DFT results

NaTlO2 [R-3m] / DFT (PBEsol) / bulk modulus: 84 GPa